Formula, Theory, Remark, Result
splitting of adsorbed Al(N(CH3)2)(C2H5) into surface-bound Al(N(CH3)2) and C2H5 fragments on the aluminum-terminated (110) face of Al3Ti, r2SCAN+rVV10//rev-vdW-DF2, this method puts whole depositions too far uphill, ΔE_rxn (species adsorbed separately) 1.02 eV
gas-phase reaction NbCl5(PMe3) → NbCl5 + PMe3, a collision-limit estimate on ωB97M-V//PBE0-D3(BJ), not checked against measurements, log10 of the upper limit to the high-pressure-limit rate constant (s⁻¹) at 200 °C 4.1; log10 of the upper limit to the high-pressure-limit rate constant (s⁻¹) at 300 °C 6.5; log10 of the upper limit to the high-pressure-limit rate constant (s⁻¹) at 400 °C 8.2